| crystal | symmetry | theory | remark | energy of mixing from MgRh and MgAu in the Pm-3m structure [meV/atom] |
|---|---|---|---|---|
| Mg-Rh-Au compound Mg4RhAu3 | Im-3m | PET-OMAD-S (machine-learned potential) | - | 0.557 |
| Mg-Rh-Au compound Mg2RhAu | P4/mmm | DFT (r2SCAN) | doubtful: the cell and its end members may not have kept one structure | -44.87 |